DFT results

Formula	Space group	System	Method	Formation energy [eV]
Pt5NiAl9	P3m1	neutral Al vacancy (site 8 of 9), 45-atom cell, from the pure elements	r2SCAN	2.96